Computed values

Task: estimate the HSE06 ΔSCF on r2SCAN geometries result for non-crystalline InGaZnO4 (defect-free, quenched sample 3) (remark: such values missed their lab check; a learned potential made the glass).
Answer: change in the site-averaged binding-energy spacing ΔEB(O 1s − In 3d) on going from crystalline In2O3 to the sample 0.11 eV, avg. O 1s − Ga 2p BE separation shift (sample minus β-Ga2O3 crystal) -0.26 eV and change in the site-averaged binding-energy spacing ΔEB(O 1s − Zn 2p) on going from crystalline ZnO to the sample -0.29 eV